Simulation summary

Compound & Space group & Method & Result \\
\hline
wurtzite-stannite Cu2GeS4Zn & Pmn21 & r2SCAN shifted to the HSE06 gap & calculated onset–gap separation (E_onset − E_gap) 0.15 eV; direct optical absorption onset E_onset at 10 μm⁻¹ 2.84 eV; α at 589 nm (direct transitions only) 3.3 per μm; limiting efficiency of a 0.5-micrometre-thick solar cell based on the direct absorption spectrum 23.5 % \\
Co2MgZr2 & P4/mbm & DFT-r2SCAN & avg. Im ε_inter for λ from 800 to 2500 nm 40 \\